Simulation summary

Crystal	Symmetry	Functional	Film extinction coefficient at 365 nm	Film refractive index at 365 nm
Ba5V5O14	P-3m1, no. 164	r2SCAN with the gap of HSE06, with independent particles	0.06	1.95